Within MS2, WNbGeSi<sub>3</sub> (P4/mmm, No. 123) is found to have a formation energy per atom of -0.3 eV/atom.
indium germanate (P2<sub>1</sub>/c, No. 14) was studied in MACE-MPA-0+D3(BJ) (machine-learned potential), where its formation energy per atom equals -1.8 eV/atom.